First-principles data

BaSrCa2Te8 [P422, tetragonal] was studied in TPSS (remark: doubtful: it includes the strain energy of another functional's geometry), where its alloy formation enthalpy from the P4/nbm parent compounds BaCaTe4 and SrCaTe4 equals 2.399 meV per atom.